First-principles data

compound; system; functional; remark; transition level above valence band of Si0.75Ge0.25 (0/-1) [eV]; transition level below conduction band of Si0.75Ge0.25 (0/-1) [eV]; transition level above valence band of amorphous SiO2 (0/-1) [eV]; transition level below conduction band of amorphous SiO2 (0/-1) [eV]
interstitial H near the interface of SiO₂ on Si₀.₇₅Ge₀.₂₅(110) strained to Si; amorphous SiO₂ layer, 0.4 Å away from interface 1, bonded to 1 silicon atom(s) when the charge is +1 and 1 when it is -1; HSE06; "one site in one model; a metastable level; its rebonding leaves an atom further out short of a bond; this method missed its lab check"; 0.00; 0.90; 3.81; 3.66